Simulation summary

Q: What does r2SCAN+rVV10 give for P$_2$PbSe$_6$Sr [Pc]?
A: The formation energy is -0.78 eV per atom.